Computed values

Q: What does r²SCAN give for Pb_Si at the extrinsic Frank partial in Si [Fd-3m] (Burgers vector 1/3⟨111⟩, line along ⟨110⟩, fault plane (111), core structure: 5/7 ring, with every atom fourfold, one defect per 15.4 Å of line) (remark: this method missed its lab check)?
A: The binding energy to the dislocation (positive if they attract, Fermi level 0.16 eV above the valence band) is 0.87 eV and the binding energy to the dislocation (positive if they attract, Fermi level 0.42 eV above the valence band) is 0.87 eV.

Task: estimate the GGA-PBEsol result for Mo-site Zn at an edge dislocation with b ∥ ⟨100⟩ in Mo [Im-3m] (slip vector ⟨100⟩ on (011), line sense along ⟨011⟩, one defect per 8.9 Å of dislocation length) (remark: the same calculation in r2SCAN missed its lab check in other metals).
Answer: binding energy to the dislocation (positive if they attract) 1.22 eV